The reaction O-H* + BCl3 + MeNH2 → O-BCl2* + MeNH2·HCl (first ligand exchange) on hydroxylated α-cristobalite SiO2(101) (single silanols, 4.9 OH/nm²) (1.63 nm² supercell) was studied in r2SCAN+rVV10, where its length of the new B-O bond in the product equals 1.32 Å.